1. Li3AuN4 in No. 166: DFT-r2SCAN average volume per atom 10.8 Å^3/atom
2. YRe2GeC in No. 63: DFT-r2SCAN average volume per atom 16.0 Å^3/atom